Cu2CdSnTe4 (Ama2) by PBEsol => volume 29.4 Å³ per atom
Al4 Cu1 O8 Zn1 (F-43m), external pressure of 4 GPa by mBEEF => net magnetic moment μ 0.07 μ_B/atom
Al1 As1 In2 P2 (Cm) by HSE06 => CBM effective mass 0.11 m₀
Ga2 S3 Se1 Tl2 (R3m) by r2SCAN+D3(BJ) => volume 25.3 Å³ per atom